Computed values

Formula & Symmetry & System & Method & Remark & Work function Φ [eV] & observed \\
\hline
La3PTe2 & I4/mmm, no. 139 & (110) surface, 12.7 Å film & PBE+D3 & - & 2.97 & - \\
hcp gold & - & (0001) surface, 21.9 Å film & DFT (PBEsol) & doubtful: the k-mesh, or the interpolation on it, may be too coarse & 5.35 & Au (phase not stated): work function 5.1 eV (typical value, very clean surface) \\
SrAl2Si2 & P-3m1, no. 164 & (10-11) surface, 9.7 Å film & PW91 & - & 3.26 & - \\
Bi & - & (11-20) film, about 9 Å thick & PBE+SOC & - & 3.75 & - \\
B32 lithium aluminide & - & (110) surface, 11.2 Å film & DFT (r2SCAN) & - & 4.09 & - \\
L12 Pd3Fe & Pm-3m & (111) surface, 4.4 Å film & DFT (PBEsol) & - & 5.19 & - \\
Bi2Se3 (bismuth triselenide) & - & antimony dopant on a selenium site (Sb_Se) (3-fold site) in a sheet, 4.76% Sb & DFT (PBEsol) & doubtful & 5.64 & - \\
3R-niobium disulphide & - & freestanding sheet, 4 layers & r2SCAN+D3(BJ) & - & 6.26 & - \\
Al (aluminium) & - & (110)-oriented slab, about 10 Å thick & DFT (PBEsol) & - & 4.01 & - \\
PtPd3Ni2Si3 & Amm2 & (010) surface, 5.3 Å film & DFT (PBEsol) & - & 4.74 & - \\
InSb (indium(III) antimonide) & - & (100)-oriented slab, about 12 Å thick, with P for the outermost Sb & DFT-LDA & - & 4.73 & - \\
B27 titanium monosilicide & - & (100) surface, 12.9 Å film & DFT (PBEsol) & - & 2.98 & - \\
BiSb3Se2Te4 & - & germanium dopant on an antimony site (Ge_Sb) (site 2 of 3) in a sheet, 1 in 6 & DFT (PBE) & - & 5.06 & - \\
half-Heusler TiFeSb & - & (110) surface, 6.2 Å film & BLYP & - & 3.48 & - \\
SnSe2 (tin(IV) selenide) & - & bismuth dopant on a tin site (Bi_Sn) in a sheet, 14.3% Bi & DFT-LDA & - & 6.14 & - \\
ReMoW2S8 & - & sheet & r2SCAN+SOC & - & 4.37 & - \\